Computed values

HSE06@PBE predicts that ZrSiO4 (Pmmm) has a computed minimum direct band gap of 3.419 eV. rev-vdW-DF2 gives monoclinic SnGeS₂Se₂ (P2/m) a frequency of the lowest Γ-point optical mode (negative values denote imaginary frequencies) of 66.76 1/cm.